Calculated properties

crystal & space group & system & method & remark & result \\
\hline
Nb13CuO33 & C2/m & neutral missing O atom, 4i site at (0.03, 0, 0.62), O-rich conditions & r2SCAN meta-GGA & - & formation energy without structural relaxation 6.15 eV \\
Zn4Se3S & P-43m & neutral missing S atom, at the S-rich extreme & r2SCAN meta-GGA & - & formation energy without structural relaxation 4.59 eV; change in net magnetic moment 0.0 Bohr magnetons \\
Ba2Sc2B4O11 & C2/c & neutral missing B atom, at (0.05, 0.33, 0.91), Wyckoff 8f, μ_B at the B-rich limit & r2SCAN meta-GGA & - & formation energy without structural relaxation 10.65 eV; change in net magnetic moment 1 Bohr magnetons \\
Ni2CaP2 & I4/mmm & neutral missing Ni atom, at the Ni-rich extreme & r2SCAN meta-GGA & - & formation energy without structural relaxation 0.96 eV; change in net magnetic moment 0.0 Bohr magnetons \\
MoWSe4 & P-6m2 & neutral missing Se atom, 2i site at (2/3, 1/3, 0.37), Se-rich limit & r2SCAN+rVV10 & - & formation energy without structural relaxation 3.27 eV; change in net magnetic moment 0.0 Bohr magnetons \\
YBO2Se & Cmc2_1 & neutral missing Se atom, at the Se-rich extreme & r2SCAN meta-GGA & - & formation energy without structural relaxation 4.99 eV; change in net magnetic moment 0.0 Bohr magnetons \\
CdAl4Sb4S & R3m & neutral Sb vacancy, site 3a at 0 0 0.95, Sb-rich & r2SCAN+rVV10 & ends as Cd on Sb's site beside a vacancy of Cd & formation energy without structural relaxation 4.36 eV; change in net magnetic moment 1 Bohr magnetons \\
CuPt-ordered AlGaAs2 & R3m & neutral missing As atom, 3a site (0, 0, 0.62), As-rich conditions & r2SCAN meta-GGA & - & formation energy without structural relaxation 4.36 eV; change in net magnetic moment 1 Bohr magnetons \\